Relaxed structures from a DFT study of the gas-phase insertion Al(CH3CH(CH3)O)(CH3)2 + GeH2 → Al(CH3CH(CH3)O)(GeH2CH3)(CH3)

They can include metastable forms and fragments. Learned potentials proposed many of the starting structures.

A free molecule (1 Al, 5 C, 1 Ge, 15 H and 1 O atoms, singlet), relaxed in ωB97X-D3(BJ):
23
pbc="F F F"
Al 0.285 -0.355 -1.529
C 0.758 -1.373 -3.114
H 1.593 -2.067 -2.927
H -0.102 -1.964 -3.473
H 1.046 -0.706 -3.945
C -0.025 -0.972 2.028
H 0.371 -1.994 2.137
H -1.008 -1.032 1.534
H -0.173 -0.543 3.033
C 0.938 -0.124 1.204
H 0.504 0.892 1.098
C 2.304 0.007 1.867
H 2.762 -0.988 1.986
H 2.975 0.622 1.248
H 2.218 0.477 2.86
O 1.104 -0.704 -0.081
C -2.595 1.303 0.154
H -3.129 0.342 0.167
H -2.011 1.386 1.082
H -3.338 2.113 0.138
Ge -1.417 1.423 -1.415
H -0.746 2.818 -1.377
H -2.315 1.438 -2.675

The reactants' complex (1 Al, 5 C, 1 Ge, 15 H and 1 O atoms, singlet), relaxed in ωB97X-D3(BJ):
23
pbc="F F F"
Al -0.764 0.604 1.098
C -2.285 -0.354 1.85
H -2.977 -0.682 1.055
H -2.869 0.276 2.543
H -1.971 -1.255 2.403
C -0.885 2.309 0.156
H -1.601 2.269 -0.683
H -1.24 3.104 0.834
H 0.087 2.637 -0.247
C 2.096 -1.467 -1.134
H 2.952 -1.176 -0.504
H 1.79 -2.487 -0.857
H 2.438 -1.471 -2.18
C 0.932 -0.502 -0.963
H 1.272 0.524 -1.196
C -0.26 -0.856 -1.841
H 0.023 -0.83 -2.904
H -1.084 -0.139 -1.696
H -0.627 -1.865 -1.597
O 0.501 -0.52 0.409
Ge 1.809 -0.097 1.882
H 0.413 0.743 2.465
H 2.25 1.236 1.109
